Calculated properties

* Ti4N4SO (Cm): DFT-LDA cell volume per atom 16.0 Å³ per atom
* orthorhombic intermetallic CrFeIr$_2$ (Pmm2), Mo-on-Cr substitution, 1 in every 8 substituted: GGA-PBEsol (remark: doubtful) electronic DOS in a window of about ±0.4 eV centered on the Fermi energy 0.892 states/eV per atom, spin polarization near the Fermi level -0.15 %, total spin magnetic moment of the cell 0.159 μ_B, largest atomic spin magnetic moment 1.436 μ_B
* tetragonal intermetallic Sc$_5$RuNi$_2$ (I4/mcm), neutral Ni vacancy, supercell size: 32 atoms, reference: pure elements: r2SCAN meta-GGA defect formation energy 1.17 eV
* tetragonal intermetallic WCr$_8$ (I4/mmm): GGA-PBEsol cell volume per atom 11.7 Å³ per atom
* CdS (P1): HISS theoretical widest gap in the density of states around E$_F$ 2.675 eV, theoretical HOMO-LUMO gap 2.675 eV [experiment: CdS (P63mc): band gap 2.4 eV (bulk)]
* monoclinic potassium gold iodide (KAuI$_4$) (P2$_1$/c), (001)-oriented surface, thickness t = 6.8 Å: HSE06 hybrid DFT theoretical electronic band gap 1.51 eV
* orthorhombic intermetallic Ca$_4$Cu$_3$Al (Pmm2): r2SCAN meta-GGA unit-cell parameter a 4.233 Å, b lattice parameter 4.343 Å, cell length c 10.82 Å
* BaAuAl2Ge (I4mm), (100) surface, 8.9 Å film: r2SCAN meta-GGA (remark: doubtful) electronic DOS in a window of about ±0.2 eV centered on the Fermi energy 0.488 states/eV per atom
* rhombohedral barium strontium vanadium oxide (Ba$_2$SrV$_2$O$_8$) (R$\bar{3}$m), neutral vanadium vacancy, supercell size: 26 atoms: GGA-PBEsol (remark: doubtful: the cell's symmetry or starting geometry may have kept it from a lower structure) total spin magnetic moment of the cell 1 μ_B, largest atomic spin magnetic moment 0.245 μ_B
* trigonal intermetallic Ti$_2$Ru$_3$Ga (P$\bar{3}$m1), (10$\bar{1}$0)-oriented surface, thickness t = 3.7 Å: MS-B86bl (remark: doubtful: it includes the strain energy of another functional's geometry) surface energy 2.80 J/m^2
* rhombohedral intermetallic Pd$_2$AuSn$_4$ (R$\bar{3}$m), (10$\bar{1}$1)-oriented surface, thickness t = 3.7 Å: optPBE-vdW electronic DOS in a window of about ±0.2 eV centered on the Fermi energy 0.728 states/eV per atom
* Y5Sb3 (P63/mcm), neutral Y vacancy (8-fold site), 32-atom cell: DFT-LDA electronic DOS in a window of about ±0.4 eV centered on the Fermi energy 0.789 states/eV per atom